DFT results

Compound  Space group  Method  Cd-site bond length averaged over the 4 nearest neighbours [Å]
Ag₂CdSnSe₂Te₂  #5  DFT-r2SCAN  2.775
La4Al3Cd  C2/m  DFT-r2SCAN  2.848